Task: estimate the PET-OMat-S (machine-learned potential) result for NaBaCaAgBr6 (R3, No. 146) (remark: doubtful: the cell and its end members may not have kept one structure).
Answer: energy of mixing from NaCa2AgBr6 and NaBa2AgBr6 in the R3 structure 4.409 meV/atom